Computed values

When GeSiN2O (space group #8) is calculated with PBEsol (remark: doubtful), the direction-averaged hole mass mh (harmonic mean) is 2.801 mₑ.
When ordered Mg0.6Cd0.2Hg0.2S0.2Se0.8 (space group #6) is calculated with PBEsol, the direction-averaged hole mass mh (harmonic mean) is 0.261 mₑ.
We ran r2SCAN on ordered InGa0.5Al0.5O3 (space group #146) (remark: doubtful) and found that its direction-averaged hole mass mh (harmonic mean) is 1.901 mₑ.
When GaAl2As3 (space group #156) (under uniaxial strain of +1.6% in the [1-100] direction) is calculated with PBEsol, the direction-averaged hole mass mh (harmonic mean) is 0.170 mₑ, the strain energy Es is 1.902 meV per atom and the uniaxial stress σ (positive in tension) is 1.712 GPa.
When zirconium germanate (ZrGeO4) (space group #166) is calculated with r2SCAN (remark: doubtful), the direction-averaged hole mass mh (harmonic mean) is 2.533 mₑ.
We ran AM05 on Pb2SnTiO6 (space group #38) (remark: doubtful) and found that its direction-averaged hole mass mh (harmonic mean) is 0.652 mₑ.
When Sn2AsF (space group #31) is calculated with optB88-vdW (remark: doubtful), the direction-averaged hole mass mh (harmonic mean) is 0.593 mₑ.
We ran PBE on Ti2Si3C5 (space group #156) (under uniaxial strain of +0.8% in the [1-100] direction) (remark: doubtful) and found that its direction-averaged hole mass mh (harmonic mean) is 0.707 mₑ.